Q: What does PBEsol+DMFT give for Ir1 Ni2 Ru1 Si2 (space group No. 99)?
A: The largest screened d-shell local moment in the paramagnetic phase is 0.357 μB, the largest instantaneous d-electron local moment is 1.492 μB and the quasiparticle mass enhancement factor m*/m_b is 1.321.

Task: estimate the PBEsol+D3 result for chalcopyrite CuBSe2 (-4.5% uniaxial deformation along [001], cell otherwise fixed).
Answer: ΔE vs. the undeformed cell 14.29 meV/atom and uniaxial stress (tension positive) -6.630 GPa

Task: estimate the DFT (PBEsol) result for half-Heusler TaRuSb (+3.6% uniaxial strain parallel to [001]).
Answer: volume per atom 19.4 Å^3/atom

Task: estimate the r2SCANh result for Na3 S2 Se2 Ta1 (space group No. 42).
Answer: volume per atom 24.6 Å^3/atom

Q: What does MACE-MPA-0 (machine-learned potential) give for As4 Ba4 Hg1 Zn3 (space group No. 1)?
A: The enthalpy of formation is -0.71 eV atom⁻¹.

Q: What does MACE-MPA-0 (machine-learned potential) give for Cd1 Li1 Na1 O2 (space group No. 156) (-3% (11-20) biaxial strain)?
A: The ΔE vs. the undeformed cell is 9.024 meV/atom and the mean biaxial stress (tension positive) is -3.879 GPa.

Task: estimate the DFT (PBEsol) result for Ga1 Pd2 Y3 (space group No. 123).
Answer: room-temperature resistivity 29.1 micro-ohm cm

Q: What does OFR2 give for Ba2InSbO6 (space group Fm-3m)?
A: The volume per atom is 14.2 Å^3/atom.

Task: estimate the hybrid DFT (HSE06) result for Nb8 Sn1 (space group No. 69).
Answer: enthalpy of formation -0.07 eV atom⁻¹

Q: What does DFT (r2SCAN) give for Co5 V1 (space group No. 65) (remark: doubtful)?
A: The enthalpy of formation is -0.02 eV atom⁻¹.

Q: What does PBEsol+D3(BJ) give for Ca1 Cs1 H4 K1 (space group No. 107)?
A: The computed band gap is 2.89 eV.

Task: estimate the DFT (LDA) result for Ag2 Ca4 Co1 Cu1 N2 (space group No. 139).
Answer: total magnetic moment per atom 0.09 μB/atom